DFT results

Calculations on Bi3AsTe3 [P21/m] with r2SCAN+D4 (remark: without spin-orbit coupling) yield a theoretical band gap of 0.47 eV.
Calculations on In3C [Pmma] with r2SCAN yield a density of 6.53 g/cm³, a cohesive energy of 3.67 eV/atom and a states at Fermi level of 0.34 per eV per atom.
Calculations on Al2ZrS5 [I4_1/amd] with r2SCAN+rVV10 yield a density of 3.12 g/cm³, an energy above competing phases of 31 meV/atom and a cohesive energy of 5.04 eV/atom.
Calculations on Bi2SnTe5 [C2/m] with r2SCAN+rVV10 yield a volume of 34.2 Å³ per atom.
With a learned potential, on a structure that the potential relaxed and DFT didn't, we obtain for SrRuO4 [Pbcm] a volume by a learned potential, on a structure that it relaxed and DFT didn't of 12.11 Å³ per atom, a formation energy by a learned potential, on a structure that it relaxed and DFT didn't of -1.677 eV per atom and an energy above rivals by a learned potential, on a structure that it relaxed and DFT didn't of 32 meV per atom.
With r2SCAN, we obtain for KCo3Os4O12 [Im-3] a volume of 10.4 Å³ per atom.
With r2SCAN, we obtain for BaCo4Pt2 [P-3] a density of 10.46 g/cm³, an energy above competing phases of 57 meV/atom, a cohesive energy of 4.93 eV/atom and a states at Fermi level of 0.41 per eV per atom.
Calculations on YScMnNiIr [Pnma] with r2SCAN yield a largest atomic moment of 3.66 μB, a magnetisation of 0.00 T, a size of the spin polarisation at Fermi level of 0.00 % and a lead of parallel spins over the best other order of -73 meV per magnetic atom.
With r2SCAN+U, we obtain for Ni3HfO5 [Pmma] an energy of formation of -2.07 eV per atom.
With r2SCAN+rVV10, we obtain for Mn5AgAs2 [P2/c] a volume of 15.3 Å³ per atom.
Calculations on Mn3FeV2F12 [P-1] with r2SCAN+U yield a volume of 12.6 Å³ per atom.
Calculations on Ba2AgO3 [Immm] (NSP calculation) with r2SCAN yield a density of 6.55 g/cm³, a cohesive energy of 4.62 eV/atom and a states at Fermi level of 0.10 per eV per atom.
Calculations on 2H-CuFeO2 [P63/mmc] with r2SCAN+U yield a bulk modulus of 161 GPa. Experimentally, CuFeO2 (delafossite, R-3m) has a bulk modulus of 156 GPa (powder, 3rd-order Birch-Murnaghan fit, high-pressure XRD).
With r2SCAN+rVV10, we obtain for CoGa2Se3 [P6_3/mmc] a net moment of 0.00 μB per atom.
With PBEsol+DMFT at 600 K with a fixed double counting, we obtain for TiFe2Ni4Zn2Al3 [P-3m1] (double counting: fixed, bands: pbesol, kelvin: 600) a magnetic ions' share of the states at the poorer edge of the gap by DMFT, taken as 0 if there is no gap or a wide band sets it of 0.00 %.
Calculations on CaFeScO4 [Pnma] with r2SCAN+U yield a density of 3.64 g/cm³ and an energy above competing phases of 25 meV/atom.